compound & functional & nearest-neighbour Al_ads–W_surf distance [angstrom] & nearest-neighbour N_ads–W_surf distance [angstrom] & d(Al–C) in the adsorbate [angstrom] & d(Al–N) in the adsorbate [angstrom] & d(C–N) in the adsorbate [angstrom] \\
\hline
Al(N(CH3)2)(CH3) adsorbed on W(110) & rev-vdW-DF2 & 2.65 & 2.23 & 1.97 & 1.95 & 1.48 \\